Calculated properties

orthorhombic BaPb2Te2Se (Immm, no. 71), lattice fixed to that of SrPb2Te2Se
functional: AK13
remark: doubtful
directionally averaged hole effective mass (harmonic mean): 0.315 m_e